When ordered Cd₀.₇₅Zn₀.₂₅Se in P4̄3m is calculated with DFT (PBEsol), the volume is 27 Å³ per atom.